{"formula": "BOC(CH3)(CHC(CH3)(O))_ad → acac_ad + B_ad on ruthenium (10-15)", "case": "acac: acetylacetonate", "xc": "harmonic transition-state theory on RPBE//rev-vdW-DF2", "log10(kf/s⁻¹) at 200 °C": 4.4, "log10(kf/s⁻¹) at 300 °C": 5.9, "log10(kf/s⁻¹) at 400 °C": 7.0, "common logarithm of the rate constant of the back reaction in s⁻¹ per site, at 300 °C and unit coverages": 5.5}
{"formula": "surface reaction CH3CH(CH3)NC(CH3)(O)NC(CH3)CH3_ads → CH3CH(CH3)NC(CH3)O_ads + CH3C(CH3)N_ads over Co(0001)", "xc": "harmonic transition-state theory on optB88-vdW//rev-vdW-DF2", "remark": "the same calculation in rev-vdW-DF2 missed its lab check on barriers", "log10(kf/s⁻¹) at 200 °C": 10.0, "log10(kf/s⁻¹) at 300 °C": 10.3, "log10(kf/s⁻¹) at 400 °C": 10.5, "common logarithm of the rate constant of the back reaction in s⁻¹ per site, at 300 °C and unit coverages": -7.1}
{"formula": "the reaction CH3NC(CH3)NCH2* → CH3NC(CH3)NCH* + H* on Al/Co-terminated CoAl(110)", "xc": "harmonic transition-state theory on rev-vdW-DF2", "remark": "this method missed its lab check on barriers", "log10(kf/s⁻¹) at 200 °C": 13.0, "log10(kf/s⁻¹) at 300 °C": 13.1, "log10(kf/s⁻¹) at 400 °C": 13.1, "common logarithm of the rate constant of the back reaction in s⁻¹ per site, at 300 °C and unit coverages": 7.0, "reactive sticking coefficient at 300 °C (log10)": 0.0}
{"formula": "reaction MoO(acac)2(OH)* + H* → MoO(acac)2* + H2O* on Mo(110)", "case": "acac: acetylacetonate", "xc": "harmonic transition-state theory on rev-vdW-DF2", "remark": "this method missed its lab check on barriers; only an estimate, as no saddle converged", "log10 of the forward rate coefficient in s⁻¹ per surface site at 200 °C, for unit coverages of the reactants": -0.4, "log10 of the forward rate coefficient in s⁻¹ per surface site at 300 °C, for unit coverages of the reactants": 2.1, "log10 of the forward rate coefficient in s⁻¹ per surface site at 400 °C, for unit coverages of the reactants": 3.9, "common logarithm of the rate constant of the back reaction in s⁻¹ per site, at 300 °C and unit coverages": 8.7}